We ran r²SCAN with HSE06 band edges on an O interstitial (O_i) in ilmenite NbLiO3 and found that its transition level ε(+1/0) measured from the VBM is 1.56 eV, its transition level ε(+1/0) measured down from the CBM is 3.94 eV, its transition level ε(0/-2) measured from the VBM is 3.48 eV and its transition level ε(0/-2) measured down from the CBM is 2.02 eV.